When LuSn2 in Cmcm is calculated with DFT (PBEsol), the DOS near EF (about ±0.2 eV) is 0.430 states/eV per atom. We ran HSEsol on the (0001) surface of Co3PtNi3 in P63/m (10.2 Å film) and found that its DOS near EF (about ±0.2 eV) is 0.259 states/eV per atom, its spin polarisation near the Fermi level is -12.22 % and its maximum atom-resolved spin moment is 2.332 μ_B. We ran DFT (PBEsol) on the (100) facet of La2Rh2Au in P4/mbm (11.1 Å thick film) and found that its DOS near EF (about ±0.2 eV) is 0.529 states/eV per atom. We ran HSE06 hybrid DFT on the (11-20) facet of CrMoCN in P3m1 (7.0 Å thick film) and found that its DOS near EF (about ±0.2 eV) is 0.333 states/eV per atom. When the (101) surface of Ca2Mg3La in P4/mmm (11.1 Å film) is calculated with HSE06 hybrid DFT, the DOS near EF (about ±0.2 eV) is 0.855 states/eV per atom. When the (101) surface of WRh3Al2 in P4/mmm (11.0 Å film) is calculated with vdW-DF-cx, the DOS near EF (about ±0.2 eV) is 0.478 states/eV per atom. When a (100) slab of Hf2Te (approximately 8 Å thick) is calculated with DFT (PBEsol), the DOS near EF (about ±0.2 eV) is 0.903 states/eV per atom. We ran DFT (PBEsol) on the (10-10) facet of Al5Si in P-62m (12.7 Å thick film) (remark: doubtful) and found that its DOS near EF (about ±0.2 eV) is 0.425 states/eV per atom. When ZrNbTe4 in C2/m is calculated with rev-vdW-DF2, the DOS near EF (about ±0.2 eV) is 0.578 states/eV per atom. We ran r2SCAN meta-GGA on the (110) facet of TiRh4Al5 in P4/mmm (4.2 Å thick film) and found that its DOS near EF (about ±0.2 eV) is 0.668 states/eV per atom. We ran mBEEF on Hf2AlB6 in P6/mmm and found that its DOS near EF (about ±0.2 eV) is 0.142 states/eV per atom. We ran DFT (PBEsol) on the (11-20) facet of Co3CuAl2 in P3m1 (3.9 Å thick film) and found that its DOS near EF (about ±0.2 eV) is 1.134 states/eV per atom, its spin polarisation near the Fermi level is -42.53 % and its maximum atom-resolved spin moment is 1.631 μ_B. We ran r²SCAN+SOC on the (100) surface of YbGa2Al2 in I4/mmm (8.3 Å film) and found that its DOS near EF (about ±0.2 eV) is 2.576 states/eV per atom. When Zr2MoAu in P4/mmm is calculated with WC, the DOS near EF (about ±0.2 eV) is 0.812 states/eV per atom and the average electron speed at the Fermi level is 3.904 10⁵ m/s. When the (11-20) facet of BaHfAu2Ga2 in P-6m2 (6.7 Å thick film) is calculated with r2SCAN meta-GGA, the DOS near EF (about ±0.2 eV) is 0.477 states/eV per atom. When the (100) facet of perovskite rubidium copper trifluoride in I4/mcm (8.8 Å thick film) is calculated with HSE06 hybrid DFT, the DOS near EF (about ±0.2 eV) is 0.164 states/eV per atom.